Computed values

MACE-MPA-0 (machine-learned potential) predicts that Be2CdZn2S5 (space group R3m, no. 160) (+1% (11-20) biaxial strain) (remark: without LO-TO splitting) has a highest phonon wavenumber at q = 0 (without LO–TO splitting) of 567 cm^-1.

GGA-PBEsol gives Cd3HgTe4 (space group P-43m, no. 215) a highest Γ-point phonon frequency of the simulation cell of 147.4 cm^-1 and a ΔE_mix vs. F-43m CdTe and F-43m HgTe of 3.382 meV per atom.